First-principles data

Compound & System & Functional & Remark & Mixing energy relative to isostructural TiCrCl$_6$ and TiCrBr$_6$ sheets [meV/atom] \\
\hline
TiCrBr5Cl & sheet & GGA-PBEsol & doubtful: the cell and its end members may not have kept one structure & 0.807 \\